{"formula": "CuAuSb (copper gold antimonide)", "sg": "No. 216", "case": "121Sb Mössbauer spectroscopy", "xc": "r²SCAN", "isomer shift against InSb (Sb) [mm/s]": -1.39, "quadrupole coupling (Sb) [mm/s]": 0.00}
{"formula": "TaOsSb (tantalum osmium antimonide)", "sg": "No. 216", "case": "121Sb Mössbauer spectroscopy", "xc": "r²SCAN", "isomer shift against InSb (Sb) [mm/s]": 3.38, "quadrupole coupling (Sb) [mm/s]": 0.00}